{"formula": "TaCu3Zn2", "sg": "P4/mmm", "xc": "OFR2", "calculated band gap [eV]": 0.00}